Computed values

Zn₁₂Nb₂TiTa (space group I4/mmm, #139) was studied in DFT (r2SCAN), where its calculated band gap equals 0.00 eV. Within DFT-PBEsol, the (110) surface of Mg4ZnGa (space group P4/mmm) (4.6 Å film) is found to have a calculated band gap of 0.00 eV. Mo₂W₃Ge₂Si₈ (space group C2/m, #12) was studied in hybrid DFT (HSE06), where its calculated band gap equals 0.00 eV. V₂Ga₂O₇ (space group C2/m, #12) was studied in DFT (r2SCAN), where its calculated band gap equals 0.34 eV.